{"compound": "the aqueous cleavage of the Sc-O bond of ScCl2(H2O)-OSc(OH)2(H2O) (a cluster model of Sc2O3) by water", "system": "3 further explicit waters, in pure water, hydrolysis", "method": "ωB97M-V/C-PCM//B3LYP-D4", "remark": "this method missed its lab check; the change with temperature is unreliable; the metal has fewer neighbors than in many solids, so may react far more easily than its film; the metal may hold too few waters; ωB97M-V's barriers on metals are below measured ones; forms with a further bridge, which can be much lower, were left out", "log10 of the Eyring rate per bond in s⁻¹ (80 °C, in pure water)": 3.0, "log10 of the Eyring rate per bond in s⁻¹ (160 °C, in pure water)": 4.5}
{"compound": "combined attack of HF and H3O⁺ in water that cleaves the Zr–N bond of the oxidized zirconium nitride surface model ZrF3-NH2", "system": "3 further explicit waters, etchant at 1 mol/L, its parts already together, a path on which the metal first binds the new group", "method": "r2SCAN-D4/SMD//B3LYP-D4", "remark": "this method missed its lab check; the change with temperature is unreliable; the metal has fewer neighbors than in many solids, so may react far more easily than its film; the metal may hold too few waters; ωB97M-V's barriers on metals are below measured ones", "log10 of the Eyring rate per bond in s⁻¹ (80 °C, 1 mol/L of preassociated etchant)": 5.3}
{"compound": "aqueous cleavage of the Si-O bond of Si(OSiH3)2(O⁻)-OSiH3 (a cluster model of SiO2 in an alkali) by HF2⁻", "system": "3 further explicit waters, etchant at 1 mol/L, associative path", "method": "LC-ωPBE-D3(BJ)/SMD//B3LYP-D4", "remark": "this method missed its lab check; the change with temperature is unreliable; continuum solvation is poor at so high a charge", "log10 of the Eyring rate per bond in s⁻¹ (80 °C, 1 mol/L of etchant)": 3.4}
{"compound": "aqueous cleavage of the Si-N bond of SiH3-NHSiH3 (a cluster model of hydrogen-rich nitride or polysilazane) by F⁻", "system": "3 further explicit waters, etchant at 1 mol/L, associative path", "method": "DLPNO-CCSD(T)/CBS//B3LYP-D4 plus ωB97M-V/SMD solvation", "remark": "this method missed its lab check; rough, as its top isn't a saddle; ωB97M-V's Si-N barriers are far below those from measured etch rates", "log10 of the Eyring rate per bond in s⁻¹ (25 °C, 1 mol/L of etchant)": -1.4}
{"compound": "Si-N cleavage by F⁻(aq) + NH4⁺(aq) in SiF3-N(SiH3)2 (SiN cluster model)", "system": "3 further explicit waters, etchant at 1 mol/L, its parts already together, associative path", "method": "PBE0-D3(BJ)/SMD//B3LYP-D4", "remark": "this method missed its lab check; the change with temperature is unreliable; ωB97M-V's Si-N barriers are far below those from measured etch rates", "log10 of the Eyring rate per bond in s⁻¹ (80 °C, 1 mol/L of preassociated etchant)": 6.9}
{"compound": "H3O⁺-promoted acid hydrolysis of the Si-Br bond of the halogen-etched Si model cluster Si(SiH3)3-Br in water", "system": "no further explicit waters, etchant at 1 mol/L, direct path with no adduct", "method": "PBE0-D3(BJ)/SMD//B3LYP-D4", "remark": "this method missed its lab check; the change with temperature is unreliable; with so few waters the barrier may be far off", "log10 of the Eyring rate per bond in s⁻¹ (80 °C, 1 mol/L of etchant)": -17.2, "log10 of the Eyring rate per bond in s⁻¹ (160 °C, 1 mol/L of etchant)": -12.8}
{"compound": "the aqueous cleavage of the Si-O bond of Si(NH2)2(OH)-OSiH3 (a cluster model of silicon oxynitride) by F⁻ with NH4⁺", "system": "3 further explicit waters, etchant at 1 mol/L, its parts already together, associative path", "method": "PBE0-D3(BJ)/SMD//B3LYP-D4", "remark": "this method missed its lab check; the change with temperature is unreliable; probably overstates the barrier, as another protonated group would leave first", "log10 of the Eyring rate per bond in s⁻¹ (80 °C, 1 mol/L of preassociated etchant)": 2.4}
{"compound": "Ge–Ge bond scission by aqueous OH⁻ in Ge(SiH3)2(OH)-GeH3 (SiGe cluster model)", "system": "3 further explicit waters, etchant at 1 mol/L, associative path", "method": "ωB97M-V/SMD//B3LYP-D4", "remark": "this method missed its lab check; the change with temperature is unreliable; ωB97M-V's barriers for Ge and SiGe are far above those from measured etch rates", "log10 of the Eyring rate per bond in s⁻¹ (80 °C, 1 mol/L of etchant)": -1.2}
{"compound": "Si–O bond-breaking reaction of H3PO4 with the hafnium silicate cluster SiF3-OHf(OH)3 in water", "system": "3 further explicit waters, etchant at 1 mol/L, associative path", "method": "ωB97M-V/C-PCM//B3LYP-D4", "remark": "this method missed its lab check; the change with temperature is unreliable; the metal has fewer neighbors than in many solids, so may react far more easily than its film; the metal may hold too few waters; forms with a further bridge, which can be much lower, were left out", "log10 of the Eyring rate per bond in s⁻¹ (80 °C, 1 mol/L of etchant)": 3.9, "log10 of the Eyring rate per bond in s⁻¹ (160 °C, 1 mol/L of etchant)": 5.7}
{"compound": "H3PO4-assisted hydrolysis of the Si–N bond in the SiCN cluster model Si(OH)3-N(CH3)SiH3 in aqueous solution", "system": "3 further explicit waters, etchant at 1 mol/L, associative path", "method": "PBE0-D3(BJ)/SMD//B3LYP-D4", "remark": "this method missed its lab check; the change with temperature is unreliable; another of the molecules may react from a side branch more easily; ωB97M-V's Si-N barriers are far below those from measured etch rates", "log10 of the Eyring rate per bond in s⁻¹ (80 °C, 1 mol/L of etchant)": 6.1, "log10 of the Eyring rate per bond in s⁻¹ (160 °C, 1 mol/L of etchant)": 5.4}
{"compound": "Al-N bond breaking by HF2⁻(aq) in AlN modeled as an AlCl2(H2O)-NHAl(OH)2(H2O) cluster", "system": "3 further explicit waters, etchant at 1 mol/L, a path on which the metal first binds the new group", "method": "PBE0-D3(BJ)/SMD//B3LYP-D4", "remark": "this method missed its lab check; the change with temperature is unreliable; the metal has fewer neighbors than in many solids, so may react far more easily than its film; the metal may hold too few waters; ωB97M-V's barriers on metals are below measured ones; forms with a further bridge, which can be much lower, were left out", "log10 of the Eyring rate per bond in s⁻¹ (80 °C, 1 mol/L of etchant)": 3.4}
{"compound": "aqueous cleavage of the Ge-Ge bond of GeH3-GeH3 (a cluster model of germanium) by acid hydrolysis with H3O⁺", "system": "3 further explicit waters, etchant at 1 mol/L, direct path with no adduct", "method": "LC-ωPBE-D3(BJ)/SMD//B3LYP-D4", "remark": "this method missed its lab check; the change with temperature is unreliable; ωB97M-V's barriers for Ge and SiGe are far above those from measured etch rates", "log10 of the Eyring rate per bond in s⁻¹ (80 °C, 1 mol/L of etchant)": -18.3, "log10 of the Eyring rate per bond in s⁻¹ (160 °C, 1 mol/L of etchant)": -14.0}
{"compound": "hydrolysis of the Ga–O bond in the Ga2O3 cluster model GaCl2(H2O)-OGa(OH)2(H2O) by H2O in aqueous solution", "system": "3 further explicit waters, in pure water, hydrolysis", "method": "PBE0-D3(BJ)/SMD//B3LYP-D4", "remark": "this method missed its lab check; the change with temperature is unreliable; the metal has fewer neighbors than in many solids, so may react far more easily than its film; the metal may hold too few waters; ωB97M-V's barriers on metals are below measured ones; forms with a further bridge, which can be much lower, were left out", "log10 of the Eyring rate per bond in s⁻¹ (80 °C, in pure water)": 7.5, "log10 of the Eyring rate per bond in s⁻¹ (160 °C, in pure water)": 7.0}
{"compound": "aqueous Ga-N scission with H3PO4 as the etching species (GaF2(H2O)-NHGa(OH)2(H2O) cluster for GaN)", "system": "3 further explicit waters, etchant at 1 mol/L, a path on which the metal first binds the new group", "method": "ωB97M-V/C-PCM//B3LYP-D4", "remark": "this method missed its lab check; the change with temperature is unreliable; the metal has fewer neighbors than in many solids, so may react far more easily than its film; the metal may hold too few waters; ωB97M-V's barriers on metals are below measured ones; forms with a further bridge, which can be much lower, were left out", "log10 of the Eyring rate per bond in s⁻¹ (80 °C, 1 mol/L of etchant)": 0.5, "log10 of the Eyring rate per bond in s⁻¹ (160 °C, 1 mol/L of etchant)": 2.8}
{"compound": "aqueous cleavage of the Ga-O bond of Ga(OH)2(H2O)-OSn(OH)3 (a cluster model of an oxide of In, Ga, Zn or Sn, such as IGZO or ITO) by OH⁻", "system": "3 further explicit waters, etchant at 1 mol/L, hydrolysis", "method": "ωB97M-V/C-PCM//B3LYP-D4", "remark": "this method missed its lab check; the metal has fewer neighbors than in many solids, so may react far more easily than its film; the metal may hold too few waters; ωB97M-V's barriers on metals are below measured ones; forms with a further bridge, which can be much lower, were left out", "log10 of the Eyring rate per bond in s⁻¹ (25 °C, 1 mol/L of etchant)": 8.0}
{"compound": "aqueous Si-O scission with H3PO4 as the etching species (Si(OH)3-OSi(OH)3 cluster for SiO2)", "system": "1 further explicit water, etchant at 1 mol/L, associative path", "method": "r2SCAN-D4/SMD//B3LYP-D4", "remark": "this method missed its lab check; the change with temperature is unreliable", "log10 of the Eyring rate per bond in s⁻¹ (80 °C, 1 mol/L of etchant)": 1.6, "log10 of the Eyring rate per bond in s⁻¹ (160 °C, 1 mol/L of etchant)": 1.9}
{"compound": "Ti-O bond breaking by HF2⁻(aq) in TiO2 modeled as a TiF3-OTi(OH)3 cluster", "system": "3 further explicit waters, etchant at 1 mol/L, a path on which the metal first binds the new group", "method": "r2SCAN-D4/SMD//B3LYP-D4", "remark": "this method missed its lab check; the change with temperature is unreliable; the metal has fewer neighbors than in many solids, so may react far more easily than its film; the metal may hold too few waters; ωB97M-V's barriers on metals are below measured ones; forms with a further bridge, which can be much lower, were left out", "log10 of the Eyring rate per bond in s⁻¹ (80 °C, 1 mol/L of etchant)": 3.7}
{"compound": "breaking of the Sn-O bond in a cluster model of SnO, Sn(OH)-OSnOH, by aqueous H2O2 along a pathway that preserves the latter's O-O bond", "system": "3 further explicit waters, etchant at 1 mol/L, a path on which the metal first binds the new group", "method": "r2SCAN-D4/SMD//B3LYP-D4", "remark": "this method missed its lab check; the change with temperature is unreliable; the metal has fewer neighbors than in many solids, so may react far more easily than its film; the metal may hold too few waters; ωB97M-V's barriers on metals are below measured ones; forms with a further bridge, which can be much lower, were left out", "log10 of the Eyring rate per bond in s⁻¹ (80 °C, 1 mol/L of etchant)": 7.9}
{"compound": "the aqueous cleavage of the Zr-N bond of ZrF3-NH2 (a cluster model of the oxidised surface of a nitride of Zr) by water", "system": "3 further explicit waters, in pure water, hydrolysis", "method": "LC-ωPBE-D3(BJ)/SMD//B3LYP-D4", "remark": "this method missed its lab check; the change with temperature is unreliable; the metal has fewer neighbors than in many solids, so may react far more easily than its film; the metal may hold too few waters; ωB97M-V's barriers on metals are below measured ones", "log10 of the Eyring rate per bond in s⁻¹ (80 °C, in pure water)": 4.9, "log10 of the Eyring rate per bond in s⁻¹ (160 °C, in pure water)": 6.2}
{"compound": "aqueous cleavage of the Ge-O bond of Ge(GeH3)3-OH (a cluster model of germanium) by F⁻", "system": "3 further explicit waters, etchant at 1 mol/L, associative path", "method": "LC-ωPBE-D3(BJ)/SMD//B3LYP-D4", "remark": "this method missed its lab check; the change with temperature is unreliable; rough, as its top isn't a saddle", "log10 of the Eyring rate per bond in s⁻¹ (80 °C, 1 mol/L of etchant)": -1.0}
{"compound": "H3PO4-assisted hydrolysis of the Ge-H bond in GeH(SiH3)2-H, a SiGe cluster model, in water", "system": "3 further explicit waters, etchant at 1 mol/L, direct path with no adduct", "method": "PBE0-D3(BJ)/SMD//B3LYP-D4", "remark": "this method missed its lab check; the change with temperature is unreliable; ωB97M-V's barriers for Ge and SiGe are far above those from measured etch rates", "log10 of the Eyring rate per bond in s⁻¹ (80 °C, 1 mol/L of etchant)": -10.3, "log10 of the Eyring rate per bond in s⁻¹ (160 °C, 1 mol/L of etchant)": -7.7}
{"compound": "Sn–O bond cleavage in SnF3-OSn(OH)3 (a cluster model of SnO2) by HF together with H3O⁺ in aqueous solution", "system": "3 further explicit waters, etchant at 1 mol/L, its parts already together, a path on which the metal first binds the new group", "method": "PBE0-D3(BJ)/SMD//B3LYP-D4", "remark": "this method missed its lab check; the change with temperature is unreliable; the metal has fewer neighbors than in many solids, so may react far more easily than its film; the metal may hold too few waters; ωB97M-V's barriers on metals are below measured ones; forms with a further bridge, which can be much lower, were left out", "log10 of the Eyring rate per bond in s⁻¹ (80 °C, 1 mol/L of preassociated etchant)": 2.8}
{"compound": "acid-hydrolytic Ge-H bond rupture in the GeH2(SiH3)-H cluster of SiGe with H3O⁺ in water", "system": "3 further explicit waters, etchant at 1 mol/L, direct path with no adduct", "method": "LC-ωPBE-D3(BJ)/SMD//B3LYP-D4", "remark": "this method missed its lab check; the change with temperature is unreliable; ωB97M-V's barriers for Ge and SiGe are far above those from measured etch rates", "log10 of the Eyring rate per bond in s⁻¹ (80 °C, 1 mol/L of etchant)": -11.3, "log10 of the Eyring rate per bond in s⁻¹ (160 °C, 1 mol/L of etchant)": -8.4}
{"compound": "Si-O bond scission in Si(OSiH3)(CH3)2-OSiH3 (low-k OSG cluster model) by aqueous HF in the presence of HCl", "system": "3 further explicit waters, etchant at 1 mol/L, its parts already together, associative path", "method": "LC-ωPBE-D3(BJ)/SMD//B3LYP-D4", "remark": "this method missed its lab check; the change with temperature is unreliable", "log10 of the Eyring rate per bond in s⁻¹ (80 °C, 1 mol/L of preassociated etchant)": -0.7}
{"compound": "oxidative attack by peroxyacetic acid on the Si–H bond of SiH2(OH)-H in aqueous medium", "system": "3 further explicit waters, etchant at 1 mol/L, multistep oxidation", "method": "LC-ωPBE-D3(BJ)/SMD//B3LYP-D4", "remark": "this method missed its lab check; the change with temperature is unreliable", "log10 of the Eyring rate per bond in s⁻¹ (80 °C, 1 mol/L of etchant)": -5.4}
{"compound": "hydrolysis of the In–Sb bond in the InSb cluster model In(OH)2(H2O)-SbH2 by H2O in aqueous solution", "system": "3 further explicit waters, in pure water, hydrolysis", "method": "LC-ωPBE-D3(BJ)/SMD//B3LYP-D4", "remark": "this method missed its lab check; B3LYP-D4 and ωB97M-V disagree, so the saddle may be misplaced; the metal has fewer neighbors than in many solids, so may react far more easily than its film; the metal may hold too few waters; ωB97M-V's barriers on metals are below measured ones", "log10 of the Eyring rate per bond in s⁻¹ (25 °C, in pure water)": -7.8}
{"compound": "splitting by OH⁻ dissolved in water of the Si-Si bond between adjacent SiH2 units of the ring SiH2(SiH2)4 (a cluster standing in for amorphous silicon)", "system": "3 further explicit waters, etchant at 1 mol/L, associative path", "method": "r2SCAN-D4/SMD//B3LYP-D4", "remark": "this method missed its lab check; the change with temperature is unreliable", "log10 of the Eyring rate per bond in s⁻¹ (80 °C, 1 mol/L of etchant)": 3.3}
{"compound": "nucleophilic cleavage by F⁻ of the Si–N bond in the Si(NH2)2(OH)-NHSiH3 cluster model of Si3N4 in aqueous media", "system": "2 further explicit waters, etchant at 1 mol/L, associative path", "method": "PBE0-D3(BJ)/SMD//B3LYP-D4", "remark": "this method missed its lab check; the change with temperature is unreliable; ωB97M-V's Si-N barriers are far below those from measured etch rates", "log10 of the Eyring rate per bond in s⁻¹ (80 °C, 1 mol/L of etchant)": 2.1}
{"compound": "the aqueous cleavage of the Si-Ge bond of Si(OH)3-Ge(SiH3)3 (a cluster model of SiGe) by OH⁻", "system": "3 further explicit waters, etchant at 1 mol/L, associative path", "method": "PBE0-D3(BJ)/SMD//B3LYP-D4", "remark": "this method missed its lab check; the change with temperature is unreliable; ωB97M-V's barriers for Ge and SiGe are far above those from measured etch rates", "log10 of the Eyring rate per bond in s⁻¹ (80 °C, 1 mol/L of etchant)": 3.2}
{"compound": "the aqueous cleavage of the Ge-F bond of [GeF4-F]⁻ by water (helped by HF)", "system": "3 further explicit waters, etchant at 1 mol/L, associative path", "method": "ωB97M-V/C-PCM//B3LYP-D4", "remark": "this method missed its lab check; the change with temperature is unreliable", "log10 of the Eyring rate per bond in s⁻¹ (80 °C, 1 mol/L of etchant)": 3.2}
{"compound": "Si–O bond scission in Si(OH)3-OSi(OH)3, a molecular model of SiO2, via acidic hydrolysis with H3O⁺ in water", "system": "6 further explicit waters, etchant at 1 mol/L, associative path", "method": "PBE0-D3(BJ)/SMD//B3LYP-D4", "remark": "this method missed its lab check; the change with temperature is unreliable; a lower path may exist; probably too high, as the hydronium must stay beside the bond", "log10 of the Eyring rate per bond in s⁻¹ (80 °C, 1 mol/L of etchant)": -0.3, "log10 of the Eyring rate per bond in s⁻¹ (160 °C, 1 mol/L of etchant)": 0.2}
{"compound": "cleavage of the Si-C bond in SiF3-CH2Cl by aqueous F⁻, a cluster model for as-deposited and plasma-treated low-k dielectrics", "system": "3 further explicit waters, etchant at 1 mol/L, associative path", "method": "PBE0-D3(BJ)/SMD//B3LYP-D4", "remark": "this method missed its lab check; the change with temperature is unreliable", "log10 of the Eyring rate per bond in s⁻¹ (80 °C, 1 mol/L of etchant)": -3.9}